N_O point defect close to the interface of amorphous SiO$_{2}$ on amorphous InGaZnO$_{4}$, distance to interface 1 = 6.5 Å, in a-InGaZnO$_{4}$, nearest neighbors 1 × Ga, 1 × In, 1 × Zn | r²SCAN (remark: one site in one model; includes a wider rearrangement of the stack; a lower state of another sort isn't counted; not converged with the cell's size; an unsure charge correction; the same calculation in HSE06 missed its lab check) | effective correlation energy U (charge +4): 0.63 eV
a single Os adatom on monolayer MoSe2 | transition-state theory on rev-vdW-DF2 with r2SCAN+rVV10's prefactor (remark: the same calculation in r2SCAN+rVV10 missed its lab check on barriers; the adatom is metastable, as it's lower once it enters or rearranges the surface; assumes that the spin changes freely along the path) | rate per path of hopping in the easiest direction (25 °C): 2.1e-12 s⁻¹ | rate per path of hopping in the easiest direction (100 °C): 2.2e-07 s⁻¹ | rate per path of hopping in the easiest direction (250 °C): 0.11 s⁻¹ | rate per path of hopping in the easiest direction (400 °C): 170 s⁻¹
intermediate in the gas-phase ligand metathesis MoF$_{5}$ + AlI$_{3}$ → MoF$_{4}$I + AlFI$_{2}$, doublet, with both the old and the new bonds | ωB97X-D3(BJ) | entropy at 298 K and 1 bar relative to the separated reactants: -182.9 J/(mol K) | total Hirshfeld charge on the first reactant's atoms: -0.01 e | net spin population on the first reactant's atoms: 0.97
P (phosphorus) (space group Cmce, no. 64), orthorhombic black phosphorus, a < c < b setting, relaxed uniaxial [001] tension | r2SCAN+rVV10 | strain energy (at 30% tensile strain): 197.9 meV/atom | strain energy (at 32.5% tensile strain): 220.8 meV/atom